First-principles data

compound & space group & functional & remark & energy of mixing ΔE$_{mix}$ (reference states: ZrTi$_4$Mn and HfTi$_4$Mn, both in space group C2/m) [meV per atom] \\
\hline
HfMn$_2$Ti$_8$Zr & P$\bar{1}$ & AM05 & doubtful: it includes the strain energy of another functional's geometry & -0.004 \\